O6 Sb1 Sc1 Zn2 (space group R3), for T = 300 K by r²SCAN => median free path (heat carriers) 43 nm, median speed (heat carriers) 3.4 km/s, median lifetime (heat carriers) 10 ps
Ba2YInSe5 (space group Cmc21), at 600 K by r2SCAN+rVV10 => median free path (heat carriers) 11 nm, median speed (heat carriers) 1.7 km/s, median lifetime (heat carriers) 5.9 ps